We ran PBE on YSc4N5 [Immm] (+1.5% biaxial strain in the (001) plane) and found that its E_strain is 6.798 meV per atom and its average of the two in-plane principal stresses (tension taken as positive) is 6.123 GPa.
When W₂MoSi₄Ge₂ [C2, No. 5] (under biaxial strain of -3.6% in the (001) plane) is calculated with PET-OMAD-S (machine-learned potential), the E_strain is 46.77 meV per atom and the average of the two in-plane principal stresses (tension taken as positive) is -16.64 GPa.
When A-type yttrium(III) oxide (+1% biaxial strain in (0001), no Poisson relaxation) is calculated with PET-OMat-S (machine-learned potential), the E_strain is 3.199 meV per atom and the average of the two in-plane principal stresses (tension taken as positive) is 3.603 GPa.
We ran PET-OMAD-S (machine-learned potential) on CuAu-type copper indium sulfide (+2% strain along [100], no Poisson relaxation) and found that its E_strain is 3.032 meV per atom and its uniaxial stress (tension positive) is 2.308 GPa.
When Sr2SnS4 [Ama2] (+2.4% biaxial strain in the (010) plane) is calculated with MACE-MPA-0 (machine-learned potential), the E_strain is 6.849 meV per atom and the average of the two in-plane principal stresses (tension taken as positive) is 1.588 GPa.
We ran MACE-MPA-0 (machine-learned potential) on rhombohedral LN [R3c, No. 161] (under biaxial strain of +0.75% in the (0001) plane) and found that its E_strain is 0.774 meV per atom and its average of the two in-plane principal stresses (tension taken as positive) is 1.467 GPa.
When ordered Sr₀.₅Ca₀.₅FeO₃ [P4/mmm, No. 123] (under biaxial strain of -3% in the (100) plane) is calculated with SevenNet-l3i5 (machine-learned potential), the E_strain is 14.69 meV per atom and the average of the two in-plane principal stresses (tension taken as positive) is -7.119 GPa.
We ran r2SCAN on In2TeS [Fmmm] (+1% biaxial strain in the (010) plane) and found that its E_strain is 1.050 meV per atom and its average of the two in-plane principal stresses (tension taken as positive) is 0.583 GPa.
We ran LDA on hcp Ag [P63/mmc] (+2.4% biaxial strain in the (10-10) plane) (remark: doubtful) and found that its E_strain is 8.541 meV per atom.
When ordered Sc₀.₅Al₀.₅N [C2/m, No. 12] (+3% biaxial strain in (001), no Poisson relaxation) is calculated with CHGNet 0.3.0 (machine-learned potential), the E_strain is 23.54 meV per atom and the average of the two in-plane principal stresses (tension taken as positive) is 11.79 GPa.
When hexagonal GST-147 (under biaxial strain of -1% in the (0001) plane) is calculated with LDA, the E_strain is 1.587 meV per atom and the average of the two in-plane principal stresses (tension taken as positive) is -0.847 GPa.
We ran PET-MAD-S 1.6 (machine-learned potential) on Pb3ZrTi2O9 [Pmm2] (+2% biaxial strain in the (100) plane, other dimensions held) and found that its E_strain is 7.145 meV per atom and its average of the two in-plane principal stresses (tension taken as positive) is 3.937 GPa.
We ran MACE-MPA-0 (machine-learned potential) on Ti₃TaCo₁₂ [R3̄m, No. 166] (+2.4% biaxial strain in (0001), no Poisson relaxation) and found that its E_strain is 19.52 meV per atom and its average of the two in-plane principal stresses (tension taken as positive) is 10.44 GPa.
When ordered Mg₀.₅Zn₀.₅O [P3m1, No. 156] (-1.5% uniaxial deformation along [0001]) is calculated with PET-OMat-S (machine-learned potential), the E_strain is 0.963 meV per atom and the uniaxial stress (tension positive) is -1.604 GPa.
When B20 RuGe [P2₁3, No. 198] (-1% uniaxial deformation along [110]) is calculated with PET-MAD-S 1.6 (machine-learned potential), the E_strain is 0.626 meV per atom and the uniaxial stress (tension positive) is -1.626 GPa.
We ran Stillinger-Weber (force field) on ordered Cd₀.₂Zn₀.₈S₀.₈Te₀.₂ [R3m, No. 160] (under biaxial strain of -2% in the (0001) plane) and found that its E_strain is 11.27 meV per atom and its average of the two in-plane principal stresses (tension taken as positive) is -4.026 GPa.